First-principles data

Task: estimate the r2SCAN result for Co3FeTa2 in No. 166.
Answer: mean Bader atomic volume of tantalum 14.9 Å3, mean Bader atomic volume of iron 11.7 Å3 and mean Bader atomic volume of cobalt 12.3 Å3

Task: estimate the r2SCAN+rVV10 result for C15H11NO4S in No. 2.
Answer: closest H–N contact distance 1.03 angstrom, closest C–H contact distance 1.08 angstrom, closest C–O contact distance 1.26 angstrom, dNN(C–C) 1.36 angstrom and closest O–S contact distance 1.44 angstrom

Q: What does r2SCAN+rVV10 give for Br2IIn3 in No. 139?
A: The occupied Br 4p band center relative to the valence band maximum is -3.57 eV.

Task: estimate the r2SCAN result for the 193Ir Mössbauer spectrum of Mg6IrPt5 in Cmmm.
Answer: Ir Mössbauer shift δ (w.r.t. Ir metal) -0.33 mm/s